DFT results

| Compound | Case | Method | Remark | Work of adhesion between lower molybdenum and upper rhodium [J m-2] |
|---|---|---|---|---|
| bcc Mo(001) / fcc Rh(001) junction | stack given from the bottom upwards, 10:13 matched surface cells, coherency strain up to 1.4%, azimuthal misorientation 15° between successive crystals' close-packed rows | RPBE | the same calculation in r2SCAN missed its lab check; an idealized interface | 4.04 |